DFT results

r2SCAN+rVV10 run on orthorhombic BiSn₂Te₃ [Immm] finished: electrons per atom (filled shells, Bi 6s) = 2.0, band centre from the Fermi level (filled shells, Bi 6s) = -11.44 eV, electrons per atom (filled shells, Bi 6p) = 2.8, band centre from the Fermi level (filled shells, Bi 6p) = -3.58 eV, electrons per atom (filled shells, Sn 5s) = 1.9, band centre from the Fermi level (filled shells, Sn 5s) = -6.79 eV
r2SCAN run on CaPd7Ge2 [I4/mmm] finished: unscreened plasma energy of free electrons = 3.51 eV, least unscreened plasma energy over polarisations = 3.35 eV, plasmonic quality −ε1/ε2 at 633 nm = 0.17, sunlight absorbed by an opaque piece = 41 %, daylight through a 10 nm film = 26 %, width of hyperbolic range = 0.00 eV
r2SCAN run on SrScMgPt2 [I-4m2] finished: states at the Fermi level = 0.40 per eV per atom
r2SCAN run on orthorhombic Ta₃GaSi [Cmmm] finished: elastic constant (C11) = 389 GPa, elastic constant (C12) = 129 GPa, elastic constant (C13) = 152 GPa, elastic constant (C22) = 368 GPa, elastic constant (C23) = 137 GPa, elastic constant (C33) = 323 GPa